Formula  Case  Method  Remark  Result
methylated amorphous SiO2 (a model of SiOCH), with 2.8 Si-CH3 and 1.4 OH per nm²  reaction O-H* + Si(OH)(OtBu)3 → O-Si(OH)(OtBu)2* + tBuOH (Si(OH)(OtBu)3 = tris(tert-butoxy)(hydroxy)silane), 1.45 nm² cell  rev-vdW-DF2//r²SCAN+rVV10  r2SCAN+rVV10 missed its lab check on barriers; one patch of a glass that a learned potential made; the slab may have a lower form  activation energy from the adsorbed state 1.15 eV; transition-state energy relative to the separated reactants 0.16 eV
(2×1)-reconstructed Si(100) carrying one F on every dimer atom  etch step (*Ge)2(*GeF)SiF + HF(g) → (*Ge)2SiF2 + *GeHF (HF breaking the Si-Ge dimer bond; Ge in place of three of the site's Si neighbours), lateral cell area of 1.18 nm²  HSE06-D3(BJ)//r²SCAN+rVV10  r2SCAN+rVV10 missed its lab check on barriers  activation barrier relative to the adsorbed state 1.42 eV; transition-state energy relative to the separated reactants 1.07 eV; activation barrier in the reverse direction 2.47 eV